MnPtO4 (Pnc2) was studied in r²SCAN+U, where its calculated least direct gap equals 0.53 eV.
hexagonal MgRu<sub>2</sub>Ir<sub>3</sub> (P-62m, #189) was studied in r²SCAN, where its volume equals 14.2 Å³/atom.
the (1 1 0) cubic SiPF<sub>7</sub> surface (P2<sub>1</sub>3, #198) was studied in r²SCAN+rVV10, where its surface energy equals 0.12 J/m2.
trigonal MgHf<sub>2</sub>RhPd<sub>2</sub>Sb<sub>3</sub> (P3m1, #156) was studied in r²SCAN, where its shear modulus equals 53 GPa and its Young's modulus equals 139 GPa.
Within r²SCAN, hexagonal TaMoN<sub>2</sub> (P-6m2, #187) is found to have a volume of 10.4 Å³/atom.
Within HSE, KYCu2B2S6 (P-3) is found to have a volume of 23.3 Å³/atom.
Within r²SCAN+U, CuAu2O4 (I41/a) is found to have a bulk modulus of 126 GPa.
Within self-consistent phonons (a learned potential corrected by r²SCAN+rVV10, on DFT's structure as the potential relaxed it when warm), triclinic HgAlSi<sub>5</sub>As<sub>3</sub> (P1, #1) (temperature: 300) is found to have a lowest static frequency in the superlattice at 300 K by SCPH in a potential corrected to r2SCAN of 37 cm⁻¹, a static frequency of the softest mode that doubles the cell at 300 K by SCPH in a potential corrected to r2SCAN of 40 cm⁻¹, a static frequency of the lowest optical mode at Γ at 300 K by SCPH in a potential corrected to r2SCAN of 62 cm⁻¹, a static frequency of the lowest optical mode at Γ, if it's polar, at 300 K by SCPH in a potential corrected to r2SCAN of 62 cm⁻¹, an anharmonicity σ at 300 K by SCPH in a potential corrected to r2SCAN+rVV10 of 0.19 and a volume at 300 K by SCPH in a potential corrected to r2SCAN of 22.11 Å³ per atom.
monoclinic MgAl<sub>2</sub>SiP<sub>4</sub> (Cm, #8) was studied in r²SCAN, where its volume equals 20.7 Å³/atom.
Within r²SCAN+U, with HSE06's ε∞, rhombohedral PbBiFeTiO<sub>6</sub> (R3, #146) is found to have a largest longitudinal piezoelectric voltage coefficient of 103.6 mV m/N, a largest coupling of a longitudinal thickness vibration of 39.9 %, a largest coupling of a shear thickness vibration of 58.4 % and a largest harvesting figure e31,f²/ε of 43.6 GPa.
Within r²SCAN, Cs2Te3 (Cmc21) is found to have a density of 4.58 g/cm³, an energy above competing phases of -25 meV/atom and a cohesive energy of 2.56 eV/atom.
tetragonal CuZnO<sub>2</sub> (P4<sub>2</sub>/mmc, #131) (temperature: 300) was studied in Boltzmann equation in PET-OMat, on a structure that the potential relaxed and DFT didn't (remark: without scattering by spins), where its mean lattice thermal conductivity at 300 K by the Boltzmann equation in a learned potential equals 17.56 W/(m K), its lattice thermal conductivity in its best direction at 300 K by the Boltzmann equation in a learned potential equals 20.86 W/(m K), its lattice thermal conductivity in its worst direction at 300 K by the Boltzmann equation in a learned potential equals 10.97 W/(m K), its ratio of the best direction's lattice thermal conductivity to the worst's at 300 K by the Boltzmann equation in a learned potential equals 1.90, its mean lattice thermal conductivity with one isotope of each element at 300 K by the Boltzmann equation in a learned potential equals 18.20 W/(m K) and its lattice thermal conductivity along a at 300 K by the Boltzmann equation in a learned potential equals 20.86 W/(m K).
orthorhombic SrTc<sub>2</sub>Ge<sub>2</sub> (Imma, #74) was studied in r²SCAN, where its shear modulus equals 67 GPa and its Young's modulus equals 161 GPa.
Within r²SCAN+rVV10, hexagonal Sr<sub>2</sub>PtIn<sub>2</sub>As<sub>3</sub> (P-6m2, #187) is found to have a calculated band gap of 0.00 eV.
Within Boltzmann transport at a constant relaxation time (r²SCAN's bands fitted to HSE06's, with spin-orbit coupling), chalcopyrite AIS (temperature: 600, bands: hse06, doping: 19) is found to have a Seebeck coefficient with 10¹⁹ electrons per cm³ at 600 K from the bands alone of -174 μV/K, a conductivity mass with 10¹⁹ electrons per cm³ at 600 K of 0.20 mₑ, a complexity factor with 10¹⁹ electrons per cm³ at 600 K of 0.8, a peak power factor with electrons at 600 K for 10 fs of 4.4 μW/(cm K²), a peak power factor with electrons at 600 K for 10 fs along the best axis of 4.6 μW/(cm K²) and a ratio of the best axis's peak power factor with electrons at 600 K to the worst axis's at that doping of 1.0.
tetragonal BaLaSbTe (P4/mmm, #123) was studied in r²SCAN, where its calculated band gap equals 0.36 eV.
Within r²SCAN, cubic Si<sub>5</sub>P<sub>6</sub>H<sub>2</sub> (I-43m, #217) is found to have a net moment of 0.00 μB/atom.
the (10-11) rhombohedral Y<sub>4</sub>Rh<sub>3</sub>PtBiTe<sub>3</sub> surface (R3m, #160) was studied in r²SCAN+rVV10, where its surface energy equals 1.26 J/m2.
Within r²SCAN, rhombohedral Zn<sub>3</sub>GaAl<sub>4</sub> (R-3m, #166) is found to have a volume of 15.6 Å³/atom.
tetragonal MgInAlS<sub>4</sub> (I-4, #82) was studied in r²SCAN, where its volume equals 23.6 Å³/atom.
rhombohedral Be<sub>4</sub>PoTe<sub>3</sub> (R3m, #160) was studied in r²SCAN+rVV10, where its volume equals 23.1 Å³/atom.
Within r²SCAN with independent particles and HSE06's gap, at long wavelengths, monoclinic Cs<sub>4</sub>Pr<sub>2</sub>Se<sub>3</sub>S<sub>4</sub> (P2, #3) (gap: HSE06, wavelength: 589, thickness: 500) is found to have a long-wave refractive index by independent particles of 2.21 and a long-wave birefringence by independent particles of 0.337.
orthorhombic Mo<sub>3</sub>SeS<sub>5</sub> (Pna2<sub>1</sub>, #33) was studied in HSE06+D3, where its calculated least direct gap equals 1.20 eV, its density equals 5.71 g/cm³ and its energy above competing phases equals 2 meV/atom.
Within Boltzmann equation in r²SCAN+U, orthorhombic CdZnNi<sub>2</sub>Pt<sub>2</sub>O<sub>8</sub> (C222<sub>1</sub>, #20) (temperature: 300, grain: 50) is found to have a mean width of the phonons, as a share of their frequency, at 300 K by the Boltzmann equation in r2SCAN+U of 0.96 % and a share of the lattice thermal conductivity that is tunnelling between modes at 300 K by the Boltzmann equation in r2SCAN+U of 2.12 %.